Calculated properties

LDA predicts that the rutile modification of TiO2 (film orientation: (001), biaxial strain: -2%, SG: P42/mnm, axes: ideal rutile cell, a ≤ b, T: 0 K, single domain, constant strain) (remark: the same calculation in r2SCAN+rVV10 missed its lab check; undoped rutile TiO2 comes out much too soft) has a mean static permittivity of 171, a static permittivity normal to the film of 219, a static permittivity along a of 147, a static permittivity along b of 147 and a static permittivity along c of 219.
PBEsol predicts that ZrO2:Al (Pca2₁, 6.25% cation-site substitution, 1.56% of O sites vacant for charge balance) (zero external stress, random alloy modelled by one Zr30Al2O63 SQS) has a mean static permittivity (at fixed strain) of 31.2, a static permittivity along the long axis a (at fixed strain) of 22.3, a static permittivity along b (at fixed strain) of 29.8 and a static permittivity along the polar axis c (at fixed strain) of 41.4.
PBEsol gives P42/nmc tetragonal ZrO2, Gd on 18.8% of cation sites, compensating O vacancies on 4.69% of O sites (zero external stress, random alloy modelled by one Zr26Gd6O61 SQS) (remark: the same calculation in r2SCAN+rVV10 missed its lab check; the tetragonal cell is distorted, and is tetragonal only on average; nearer to cubic than to tetragonal) a mean static permittivity (at fixed strain) of 36.9, a lowest principal static permittivity (at fixed strain) of 34.4, a middle principal static permittivity (at fixed strain) of 37.0 and a highest principal static permittivity (at fixed strain) of 39.4.
PBEsol gives tetragonal (P42/nmc) ZrO2 doped with 12.5 at.% Ge (cation basis) (zero external stress, random alloy modelled by one Zr28Ge4O64 SQS) (remark: the same calculation in r2SCAN+rVV10 missed its lab check; the tetragonal cell is distorted, and is tetragonal only on average) a mean static permittivity (at fixed strain) of 37.4, a lowest principal static permittivity (at fixed strain) of 20.0, a middle principal static permittivity (at fixed strain) of 43.0 and a highest principal static permittivity (at fixed strain) of 49.2.
r2SCAN+rVV10 predicts that La/Nb co-doped tetragonal ZrO2 (P42/nmc) with 6.25% La and 6.25% Nb on the cation sites (film constrained in plane to the (001) net of the polar phase, biaxially strained by -2%, own lowest-energy orientation, alloy modeled by one Zr28La2Nb2O64 SQS) (remark: this method missed its lab check) has a mean static permittivity (at fixed strain) of 40.1, a static permittivity normal to the film (at fixed strain, with its fourfold axis along the film's normal) of 22.0, a lowest principal static permittivity (at fixed strain) of 22.0, a middle principal static permittivity (at fixed strain) of 47.8 and a highest principal static permittivity (at fixed strain) of 50.7.
LDA gives P42/nmc tetragonal Hf0.5Zr0.5O2, Ga on 18.8% of cation sites, compensating O vacancies on 4.69% of O sites (zero external stress, random alloy modelled by one Hf13Zr13Ga6O61 SQS) (remark: the same calculation in r2SCAN+rVV10 missed its lab check; the tetragonal cell is distorted, and is tetragonal only on average) a mean static permittivity (at fixed strain) of 24.9, a lowest principal static permittivity (at fixed strain) of 19.4, a middle principal static permittivity (at fixed strain) of 26.9 and a highest principal static permittivity (at fixed strain) of 28.6.
PBEsol predicts that polar orthorhombic ZrO2 whose cation sites are 6.25% Al and 6.25% Y, with 3.12% of the O sites vacant to compensate (zero external stress, random alloy modelled by one Zr28Al2Y2O62 SQS) (remark: a more distorted form of the stress-free polar phase is lower) has a mean static permittivity (at fixed strain) of 26.3, a static permittivity along the long axis a (at fixed strain) of 21.1, a static permittivity along b (at fixed strain) of 28.6 and a static permittivity along the polar axis c (at fixed strain) of 29.3.
LDA gives TiO2 (anatase, 8 f.u.) with Ti partially replaced by 1 Zn and 1 W (most stable ordering identified (P-42m), optimized at zero stress, undistorted anatase axes labeled so that a ≤ b, single-domain state at 0 K and fixed strain) (remark: the same calculation in r2SCAN+rVV10 missed its lab check) a mean static permittivity of 36.7, a static permittivity along a of 43.7, a static permittivity along b of 43.7 and a static permittivity along c of 22.6.
LDA predicts that polar orthorhombic (Pca21) HfO2 with Ce on 6.25% of the cation sites ((001) film at +3% biaxial strain, one quasi-random Hf30Ce2O64 cell) (remark: not checked against measurements) has a mean static permittivity (at fixed strain) of 26.0, a static permittivity normal to the film (at fixed strain) of 25.4, a mean optical permittivity of 5.35, a static permittivity along the long axis a (at fixed strain) of 22.2, a static permittivity along b (at fixed strain) of 30.4 and a static permittivity along the polar axis c (at fixed strain) of 25.4.
r2SCAN predicts that O-deficient, Pb-doped monoclinic ZrO2 (P21/c), 6.25% of cation sites holding Pb and 3.12% of O sites empty for charge neutrality (zero external stress, random alloy modelled by one Zr30Pb2O62 SQS) has a mean static permittivity (at fixed strain) of 21.9, a lowest principal static permittivity (at fixed strain) of 18.6, a middle principal static permittivity (at fixed strain) of 22.5 and a highest principal static permittivity (at fixed strain) of 24.7.
LDA predicts that anatase TiO2 with 2 Y for Ti and 1 O vacancy in 12 formula units (lowest arrangement found, stress-free, space group P1, the ideal anatase cell's axes a ≤ b, single domain at 0 K and fixed strain) (remark: the same calculation in r2SCAN+rVV10 missed its lab check; the cell is polar, so this may be a frozen ferroelectric's response) has a mean static permittivity of 34.0, a static permittivity along a of 45.2, a static permittivity along b of 35.5 and a static permittivity along c of 21.4.
HSE06 gives monoclinic Hf0.5Zr0.5O2 (P21/c) containing P substituents at 12.5% of cation sites, with charge neutrality kept by cation vacancies at 3.12% of cation sites (zero external stress, random alloy modelled by one Zr14Hf13P4O64 SQS) a mean static permittivity (at fixed strain) of 18.7, a lowest principal static permittivity (at fixed strain) of 16.2, a middle principal static permittivity (at fixed strain) of 18.0 and a highest principal static permittivity (at fixed strain) of 22.0.